Simulation summary

[Stillinger-Weber (force field)] Zn7S4Se3 (space group R3m), +1.2% biaxial strain in the (0001) plane: V/N = 21 A^3/atom
[MACE-MPA-0 (machine-learned potential)] rhombohedral AlGa3Sb3As (space group R3m, #160) (remark: without LO-TO splitting): highest phonon wavenumber at q = 0 (without LO–TO splitting) = 326 cm^-1